First-principles data

According to SevenNet-0 (machine-learned potential), RuCoCu (space group P-3m1) has a lowest zone-centre optic mode frequency (negative when imaginary) of 40.54 cm-1. According to PET-OMat-S (machine-learned potential), Mg3BN3 (space group P6_3/m) has a lowest zone-centre optic mode frequency (negative when imaginary) of 215.3 cm-1. At the MACE-MPA-0 (machine-learned potential) level, Y2SiSe (space group I4_1/amd) shows a lowest zone-centre optic mode frequency (negative when imaginary) of 83.02 cm-1. According to SevenNet-l3i5 (machine-learned potential), Cs2AuH5 (space group I4mm) has a lowest zone-centre optic mode frequency (negative when imaginary) of 44.18 cm-1. According to Stillinger-Weber (force field), Cd3HgZnS5 (space group R3m) has a lowest zone-centre optic mode frequency (negative when imaginary) of 46.42 cm-1. According to DFT (PBEsol), Au5Zn2 (space group C2/c) has a lowest zone-centre optic mode frequency (negative when imaginary) of 34.29 cm-1. At the DFT (PBEsol) level, HfZrCN (space group I-4m2) shows a lowest zone-centre optic mode frequency (negative when imaginary) of 159.6 cm-1. At the DFT (PBEsol) level, Ca3Mg4Sc (space group P4/mmm) shows a lowest zone-centre optic mode frequency (negative when imaginary) of 78.30 cm-1. At the PET-MAD-S 1.6 (machine-learned potential) level, Cd2HgSSe2 (space group I-4m2) shows a lowest zone-centre optic mode frequency (negative when imaginary) of 24.95 cm-1. At the optB88-vdW level, SbAt3 (space group R-3) shows a lowest zone-centre optic mode frequency (negative when imaginary) of 26.66 cm-1. At the rVV10 level, ZrSn2PtSe8 (space group C2) shows a lowest zone-centre optic mode frequency (negative when imaginary) of -63.90 cm-1. According to SevenNet-l3i5 (machine-learned potential), Sc2SnN (space group R-3m) has a lowest zone-centre optic mode frequency (negative when imaginary) of 99.18 cm-1. At the MACE-MPA-0 (machine-learned potential) level, Pd4AgO8 (space group C2/m) shows a lowest zone-centre optic mode frequency (negative when imaginary) of 53.85 cm-1. According to MACE-MPA-0 (machine-learned potential), Ni3Ag3Sn2 (space group R-3m) has a lowest zone-centre optic mode frequency (negative when imaginary) of 46.09 cm-1. At the DFT (PBEsol) level, MgZnSi2O6 (space group C2/c) shows a lowest zone-centre optic mode frequency (negative when imaginary) of 106.3 cm-1. According to DFT (PBEsol), Hf4TiN5 (space group I4/m) has a lowest zone-centre optic mode frequency (negative when imaginary) of 127.4 cm-1. At the PET-OMAD-S (machine-learned potential) level, Mg2La2Sb2N (space group I4/mmm) shows a lowest zone-centre optic mode frequency (negative when imaginary) of 62.84 cm-1. According to DFT (PBEsol), TiNb2Ge6 (space group C222) has a lowest zone-centre optic mode frequency (negative when imaginary) of 97.87 cm-1. At the DFT (PBEsol) level, Co8Au (space group I4/mmm) shows a lowest zone-centre optic mode frequency (negative when imaginary) of 114.7 cm-1. According to PET-OMat-S (machine-learned potential), Fe3Pt2Pd (space group P2/m) has a lowest zone-centre optic mode frequency (negative when imaginary) of 80.02 cm-1. According to MACE-MPA-0+D3(BJ) (machine-learned potential), Sn2GeSiO8 (space group Imm2) has a lowest zone-centre optic mode frequency (negative when imaginary) of 126.1 cm-1. At the DFT (PBEsol) level, Mg3Ru2PtSn3 (space group P-62m) shows a lowest zone-centre optic mode frequency (negative when imaginary) of 93.12 cm-1. At the PET-OMat-S (machine-learned potential) level, Pt7Ni2 (space group P-31m) shows a lowest zone-centre optic mode frequency (negative when imaginary) of 59.54 cm-1. According to SevenNet-0 (machine-learned potential), MgY2GeO6 (space group R-3) has a lowest zone-centre optic mode frequency (negative when imaginary) of 99.56 cm-1.